Compound & Symmetry & Theory & Result \\
\hline
hexagonal Nb4CP3 & P63/mmc, hexagonal & DFT (PBEsol) & bulk modulus 220 GPa \\
orthorhombic Y3RuO & Pnma, orthorhombic & r2SCAN meta-GGA & formation energy -1.49 eV/atom \\